P63mc phase of ZnO incorporating 1.2×10²¹ Mo atoms per cm³ in place of 2.78% of its Zn atoms, periodic impurity array (q = 0), undoped r2SCAN latt. params., site sym. 3m, w/o SOC; LAK on r2SCAN geometries (remark: not checked against measurements); theoretical mean energy of the majority-spin Mo d level in the gap (above the valence band edge): 0.82 eV; theoretical bottom of the majority-spin Mo d level in the gap (above the valence band edge): 0.8 eV; theoretical top of the majority-spin Mo d level in the gap (above the valence band edge): 0.850 eV; filling of the majority-spin Mo d level in the gap: 100 %; share on Mo of the majority-spin Mo d level in the gap: 68 %